At the HSE06 hybrid DFT level, V_P close to the coherent In0.5Ga0.5As/InP(001) heterointerface, In0.5Ga0.5As strained to InP (5.2 Å into the InP from interface 1, site bonded to 4 In) (remark: one site in one model; one charge is only metastable; this method missed its lab check) shows a thermodynamic charge-state transition energy (+1/0) from the valence band top of In0.5Ga0.5As of 0.69 eV, a CTL (+1/0) depth below the In0.5Ga0.5As CBM of -0.17 eV, a thermodynamic charge-state transition energy (+1/0) from the valence band top of InP of 1.15 eV, a CTL (+1/0) depth below the InP CBM of 0.17 eV, a thermodynamic charge-state transition energy (+1/-1) from the valence band top of In0.5Ga0.5As of 0.59 eV and a CTL (+1/-1) depth below the In0.5Ga0.5As CBM of -0.08 eV.

According to HISS, As on Ga's site with added H near the interface of Al2O3 on As-terminated In0.5Ga0.5As(001) (at a depth of 2.3 Å in In0.5Ga0.5As, measured from interface 1 between its upper As-terminated (001) face and Al2O3) (remark: one site in one model; a metastable level in HSE06; the same calculation in HSE06 missed its lab check) has a thermodynamic charge-state transition energy (0/-1) from the valence band top of In0.5Ga0.5As of 0.70 eV.